First-principles data

Formula & Symmetry & Theory & Mean distance from Si to its 10 nearest neighbours [Å] \\
\hline
Ti$_2$SiGe$_3$ & #13 & DFT-PBEsol & 2.723 \\